Computed values

formula & symmetry & functional & average distance from the Ca site to its 4 nearest neighbors [Å] \\
\hline
monoclinic Ag2CaO2 & C2/c & DFT-PBE & 2.275 \\